First-principles data

Calculations on Ba$_{3}$CsO$_{13}$RbRhTa$_{3}$ [Cmcm, No. 63] with r2SCAN+rVV10 yield a bulk modulus of 112 GPa.